Simulation summary

According to r²SCAN, tetragonal Ca₂Ag₃InAl₄ (P4̄m2, tetragonal) has a formation energy of -0.27 eV per atom.
According to r²SCAN, orthorhombic Pd₈In₂As (Immm, orthorhombic) has a plasma frequency of 4.51 eV, a rms Fermi velocity of 5.60 ×10⁵ m/s, a resistivity times mean free path of 14.4 ×10⁻¹⁶ Ω m², a lowest plasma frequency of 3.71 eV, a highest plasma frequency of 5.17 eV and a resistivity times mean free path along best axis of 10.4 ×10⁻¹⁶ Ω m².